First-principles data

BEEF-vdW gives In4Sn4SbP3 (P-43m) a volume of 30.4 Å³/atom.
BEEF-vdW gives monoclinic Fe3Si4 (No. 12) (FM) (remark: doubtful) a volume of 13.0 Å³/atom.